Calculated properties

According to PBE+U, Mn₃CoTi₂O₈ in #24 has a V/N of 12 Å3/atom.